{"compound": "PbMnF₆", "space_group": "R3̄, No. 148", "method": "r2SCAN", "net spin moment [μ_B/atom]": 0.38}
{"compound": "PtFe2Pd", "space_group": "P4/mmm", "method": "HSE06", "net spin moment [μ_B/atom]": 1.82}
{"compound": "CoPdNi₄", "space_group": "P3m1, No. 156", "method": "PBEsol", "net spin moment [μ_B/atom]": 0.75}
{"compound": "epsilon-tricobalt nitride", "method": "HSE06", "net spin moment [μ_B/atom]": 1.51}